DFT results

Crystal	Space group	Case	Method	Result	observed
Fe1 Si2 Y1	Cmcm, No. 63	-	DFT (PBEsol)	net magnetic moment 0.00 μB per atom	-
Mg2 O4 Pb1	Pmma, No. 51	-	r2SCAN meta-GGA	volume 12.0 Å³ per atom	-
MgNiCr4S8	I-4m2	(112) surface	r2SCAN meta-GGA	surface energy 0.97 J/m²	-
Li2 Ni1 Si2	P$\bar{3}$m1, No. 164	-	r2SCAN meta-GGA	density 2.99 g/cm³; energy above competing phases 45 meV/atom; states at Fermi level 0.16 per eV per atom	-
Cr2 S1 Se2	Pbcn, No. 60	transition: Curie	HSE06 fit to orders, Monte Carlo	Curie temperature by the fit to orders in HSE06 355 K	-
La1 Sb4 V3	Cm, No. 8	-	r2SCAN meta-GGA	formation energy -0.50 eV per atom	-
CdTe	Pm-3n	-	r²SCAN+rVV10	bulk modulus 33 GPa	CdTe (zincblende, F-43m): bulk modulus = 42.4 GPa
Zr2SiN4	P21/m	-	r2SCAN meta-GGA	volume 12.3 Å³ per atom	-
Cu3 O4 Tc1	P$\bar{4}$3m, No. 215	-	r²SCAN+U	net magnetic moment 0.00 μB per atom	-
LaNiB	Pbca	-	r2SCAN meta-GGA	net magnetic moment 0.00 μB per atom	-
Be4 Co2 Rh3	I4/mmm, No. 139	-	r2SCAN meta-GGA	largest atomic moment 1.90 μB; magnetisation 0.44 T; size of the spin polarisation at Fermi level 12 %; lead of parallel spins over the best other order 8 meV per magnetic atom	-
Ba1 I2 O6	P$\bar{3}$, No. 147	-	r2SCAN meta-GGA	bulk modulus 26 GPa	-
Fe$_2$AlO$_4$ spinel	Fd$\bar{3}$m, No. 227	-	r²SCAN+U	theoretical least direct gap 0.17 eV	-
Fe4 Nb1 W1	P6$_3$mc, No. 186	-	r2SCAN meta-GGA	net magnetic moment 1.70 μB per atom	-
Cu2IrO4	P2/m	-	r2SCAN meta-GGA	formation energy -0.80 eV per atom	-
Cu1 Mn1 Se4 V1	Pm, No. 6	-	r²SCAN+rVV10	net magnetic moment 0.72 μB per atom	-
PtInSi2	P21/m	-	r2SCAN meta-GGA	net magnetic moment 0.00 μB per atom	-
Be3 Hg1 O4	P1, No. 1	-	r²SCAN+rVV10	volume 9.3 Å³ per atom	-
In3C	Pmma	-	r2SCAN meta-GGA	density 6.53 g/cm³; cohesive energy 3.67 eV/atom; states at Fermi level 0.34 per eV per atom	-
La1 Nb1 O6 Pt1	P2$_1$/c, No. 14	-	r2SCAN meta-GGA	formation energy -2.44 eV per atom	-
Nb3 S6 Sb1	P6$_3$/mcm, No. 193	-	r²SCAN+rVV10	volume 20.1 Å³ per atom	-
Au1 Ni2 Pd2 (10$\bar{1}$0)	P$\bar{3}$m1, No. 164	-	r2SCAN meta-GGA	work function 4.92 eV	-
Mo4 O11 P2	P$\bar{1}$, No. 2	-	r²SCAN+U	shear modulus 60 GPa; Young's modulus 156 GPa	-
Cs1 Se3 Ta1	P6$_3$/mmc, No. 194	-	HSEsol	formation energy -1.10 eV per atom	-